Computed values

O hopping along Si²⁺-O-Si⁴⁺ at a Si(001)/SiO2 interface, model B (across 33: Si-O-Si 174°) at +7.5% strain by PET-MAD (a learned potential) => energy change in the hop 0.000 eV, migration barrier 0 eV
O hopping along Ge(for Si⁴⁺)-CH2(for O)-Si⁴⁺ in amorphous SiO2, model G (across 21: Si-O-Si 130°) by PET-MAD (a learned potential) => energy change in the hop -0.980 eV, migration barrier 2.14 eV
O hopping along O-Ge(for Si⁴⁺)-O in amorphous SiO2 with an oxygen vacancy (around 6: Si-O-Si 118° and 123°) at -1.0% strain by PET-MAD (a learned potential) => energy change in the hop -1.50 eV, migration barrier 0.891 eV
P jump along Ge-O-Si(IV), with Ge substituted for Si(III), across Si-O-Si linkage no. 19 (143°) in model A of the Si(110)–SiO2 interface at a strain of +6.8% by PET-MAD (a learned potential) => energy change in the hop 0.906 eV, migration barrier 1.65 eV
H jump along the Si(0)-Si(+1)-O linkage (entry 16, Si-Si distance 2.34 Å, Si-O-Si angle 128°) in model D of the Si(110)-SiO2 interface by PET-MAD (a learned potential) => energy change in the hop -0.439 eV, migration barrier 0.396 eV
interfacial N hop in Si(001)/SiO2 (model B, O-Si⁴⁺-O route around site 11, ∠Si-O-Si 138°/134°) by PET-MAD (a learned potential) => energy change in the hop 0.459 eV, migration barrier 1.86 eV
Si hopping along C(for Si³⁺)-O-Si⁴⁺ at a Si(001)/SiO2 interface, model B (across 1: Si-O-Si 123°) at -3.0% strain by PET-MAD (a learned potential) => energy change in the hop 1.65 eV, migration barrier 2.59 eV
jump of Pt along the O-Si⁴⁺-O unit around site 40 (Si-O-Si bond angles of 165° and 133°) in Si(110)-SiO2 interface model G at a strain of -0.1% by PET-MAD (a learned potential) => energy change in the hop 2.98 eV, migration barrier 2.98 eV
O diffusion via the Si²⁺-CH2-Si⁴⁺ pathway with CH2 substituted for the bridging O in the thick Si(001)/SiO2 interface model F (across 25, Si-O-Si bond angle 159°) by PET-MAD (a learned potential) => energy change in the hop -0.0597 eV, migration barrier 1.81 eV
P hopping along Si⁰-Si³⁺-NH(for O) at a Si(110)/SiO2 interface, model A (entry 43: Si-Si 2.37 Å, Si-O-Si 145°) at +1.5% strain with charge +1 by DFT-HSE06 => energy change in the hop 1.61 eV, migration barrier 1.61 eV
Si hopping along Si³⁺-Si³⁺-O in amorphous SiO2 with an oxygen vacancy (entry 2: Si-Si 2.32 Å, Si-O-Si 117°) at +0.2% strain by PET-MAD (a learned potential) => energy change in the hop 0.262 eV, migration barrier 1.22 eV
single Na hop via Si⁰-Si²⁺-O (Si(001)/SiO2 interface, model A, entry no. 11, r(Si-Si) = 2.33 Å, θ(Si-O-Si) = 138°, strain ε = +3.0%) by PET-MAD (a learned potential) => energy change in the hop -0.535 eV, migration barrier 0.241 eV
Ge jump across Si(II)-O-Si(IV) bridge no. 25 (bond angle 148°) in model A of the SiO2/Si(001) interface by HSE06 (VASP, on a learned potential's structure) => energy change in the hop 0.539 eV, migration barrier 1.87 eV
carbon diffusion via O-Si⁴⁺-O around site 63 (Si-O-Si bond angles of 127° and 147°) in -7.0%-strained amorphous SiO2 in the presence of an O vacancy by PET-MAD (a learned potential) => energy change in the hop -0.680 eV, migration barrier 1.34 eV
interfacial As hopping in Si(111)/SiO2 (model A, path Si⁰-Si¹⁺-O, entry 40: r(Si-Si) = 2.33 Å, θ(Si-O-Si) = 140°) by PET-MAD (a learned potential) => energy change in the hop 0.377 eV, migration barrier 1.23 eV
Se jump along Si(0)-Si(II)-O in model B of the Si(001)–SiO2 interface strained by -1.5% (entry no. 21, Si-Si distance 2.35 Å, Si-O-Si angle 142°) by PET-MAD (a learned potential) => energy change in the hop 2.47 eV, migration barrier 3.51 eV
Si hopping along Si⁰-C(for Si¹⁺)-CH2(for O) at a Si(110)/SiO2 interface, model A (entry 46: Si-Si 2.36 Å, Si-O-Si 146°) at +1.4% strain by PET-MAD (a learned potential) => energy change in the hop -0.540 eV, migration barrier 0.966 eV
boron migrating around site 25 along the O-Si⁴⁺-O linkage in -2.0%-strained thick rough Si(001)/SiO2 interface model C (net charge +1, Si-O-Si angles of 136° and 142°) by HSE06 (VASP, on relaxed structures) => energy change in the hop -0.545 eV, migration barrier 2.86 eV
Ge hopping along Si⁴⁺-N(for O)-Si⁴⁺ in amorphous SiO2, model G (across 21: Si-O-Si 130°) by PET-MAD (a learned potential) => energy change in the hop -2.84 eV, migration barrier 0.354 eV
N diffusion step at the interface between Si(111) and SiO2 (model A, O→Si⁴⁺→S pathway around site 2, S in place of O, Si-O-Si 117° and 120°) by PET-MAD (a learned potential) => energy change in the hop -1.90 eV, migration barrier 1.51 eV
S jump across Si(II)-O-Si(IV) bridge no. 21 (bond angle 150°) in model B of the SiO2/Si(001) interface at an applied strain of -1.5% by r2SCAN (VASP, on a learned potential's structure, mesh: 2) => energy change in the hop 0.177 eV, migration barrier 0.756 eV
Be jump along Si(0)-Si(II)-O in model B of the Si(001)–SiO2 interface strained by -1.5% (entry no. 21, Si-Si distance 2.35 Å, Si-O-Si angle 142°) by PET-MAD (a learned potential) => energy change in the hop -0.507 eV, migration barrier 0.303 eV
gallium diffusing via Si⁰–Si³⁺–O at the -1.2%-strained SiO2/Si(110) interface with net charge +1 (model A, entry 1: Si–Si bond length 2.33 Å, Si–O–Si bond angle 125°) by r2SCAN (VASP, relaxed, test path: True) => energy change in the hop 0.579 eV, migration barrier 1.82 eV
P diffusion step along Si(0)–Si(II)–O at the model A (110) Si–SiO2 interface strained by +0.9% (entry 40, 2.33 Å Si–Si bond, 145° Si–O–Si angle, total charge +1) by PET-MAD (a learned potential) => energy change in the hop 1.19 eV, migration barrier 2.30 eV
O hopping along Si²⁺-BH(for O)-Si⁴⁺ at a thick Si(001)/SiO2 interface, model F (across 25: Si-O-Si 159°) by HSE06 (VASP, on a learned potential's structure) => energy change in the hop -0.285 eV, migration barrier 2.77 eV
Al hopping along Ge(for Si²⁺)-O-Si²⁺ at a Si(001)/SiO2 interface, model B (across 13: Si-O-Si 143°) by PET-MAD (a learned potential) => energy change in the hop 0.911 eV, migration barrier 1.51 eV
interfacial Te diffusion step in Si(001)/SiO2 (model B, entry 21, path Si⁰→Si²⁺→O, r(Si-Si) = 2.35 Å, θ(Si-O-Si) = 142°, strain = -1.5%, charge = +1) by PET-MAD (a learned potential) => energy change in the hop 1.39 eV, migration barrier 2.41 eV
Ga hopping along Se(for Si⁰)-Si²⁺-O at a Si(001)/SiO2 interface, model B (entry 27: Si-Si 2.36 Å, Si-O-Si 143°) by PET-MAD (a learned potential) => energy change in the hop 1.37 eV, migration barrier 1.59 eV
As hopping along Si²⁺-O-Sn(for Si²⁺) at a Si(001)/SiO2 interface, model B (across 7: Si-O-Si 137°) by PET-MAD (a learned potential) => energy change in the hop -0.856 eV, migration barrier 0.0371 eV
N hop NH (O site) → Si⁴⁺ → NH (O site) at SiO2/Si(110) (model A, around site 19, Si-O-Si = 139° and 147°, ε = -1.2%) by PET-MAD (a learned potential) => energy change in the hop -0.111 eV, migration barrier 2.07 eV
Si(001)/SiO2 interface model A, Si migration path NH-Si(4+)-O (one O replaced by NH, around #28, Si-O-Si 148 and 148 deg) by r2SCAN (VASP, relaxed, arrangements: 3, test path: True) => energy change in the hop -0.639 eV, migration barrier 0.69 eV
S jump across Si–O–Si bridge 32 (144°) of the model C Si(111)–SiO2 interface, following Sn–Se–Ge in place of Si¹⁺–O–Si⁴⁺ by PET-MAD (a learned potential) => energy change in the hop -0.0532 eV, migration barrier 0.119 eV